First-principles data

HISS gives trigonal ZrSnSe3Te (P3m1, no. 156) (cell parameters taken from ZrPtSe3Te) a density of states within about 0.2 eV of the Fermi level of 0.095 states/eV per atom.
r2SCAN predicts that orthorhombic Cu2Si (Cmcm, no. 63) has a formation energy of 0.02 eV per atom.
HSE06 predicts that Au2CuSn (Pm) has a calculated band gap of 0.00 eV.
PBEsol gives monoclinic ordered AgBTe1.5Se0.5 (C2, no. 5) a formation energy of 0.14 eV per atom.
r2SCAN+rVV10 predicts that trigonal Ti2Ru (P-3m1, no. 164) has a volume of 15.1 Å³ per atom.
PET-OMat-S (machine-learned potential) gives orthorhombic Cu2HgGeS2Te2 (Fmm2, no. 42) ((010) biaxial strain, ε_∥ = +1.6%, ε_⊥ = 0) a lowest optical phonon at the zone centre (negative if imaginary) of 17.45 cm⁻¹.
PBEsol gives Rh2Co3Ni (C2/m) (+2% uniaxial strain along [001]) a volume of 11.7 Å³ per atom.
PBEsol gives rhombohedral ordered Rb0.5K0.5H (R3m, no. 160) (remark: without LO-TO splitting) a highest zone-center phonon frequency of 761 cm⁻¹.
PET-OMAD-S (machine-learned potential) gives orthorhombic Cs3TaS2Se2 (Fmm2, no. 42) a shear modulus (Hill average) of 5.38 GPa, a Young's modulus (Hill average) of 14.47 GPa, a Poisson's ratio (Hill average) of 0.345, a longitudinal speed of sound in a polycrystal of 2.260 km/s, a transverse speed of sound in a polycrystal of 1.100 km/s and an elastic Debye temperature of 110.0 K.
PBEsol+DMFT gives Heusler FeCo2Ge (Fm-3m) (+1.2% uniaxial strain along [110]) a largest lasting moment of a d shell in the paramagnet of 2.567 μB and a largest instantaneous moment of a d shell of 2.756 μB.
r2SCAN+SOC gives hexagonal LuCuSi (P63mc, no. 186) (biaxially strained by +2% in the (0001) plane) a density of states within about 0.2 eV of the Fermi level of 0.140 states/eV per atom, an energy relative to the unstrained cell of 7.654 meV/atom and a mean in-plane stress, positive in tension of 3.727 GPa.
HSE06 predicts that trigonal FrRbAg2Te2 (P-3m1, no. 164) has a calculated band gap of 1.20 eV.
LAK predicts that LaScSi (P4/nmm) has a density of states within about 0.2 eV of the Fermi level of 1.122 states/eV per atom.
r2SCAN gives LaIr2SiAs (I4mm) a calculated band gap of 0.00 eV.
r2SCAN gives Co2PdPt5 (I4/mmm) a density of states within about 0.2 eV of the Fermi level of 0.774 states/eV per atom, a spin polarisation near the Fermi level of -19.48 % and a largest spin moment on one atom of 2.278 μB.
r2SCAN gives HgZnSe2 (Pmc21) (on the lattice of HgCdSe2) (remark: without LO-TO splitting) a highest zone-center phonon frequency of 175 cm⁻¹.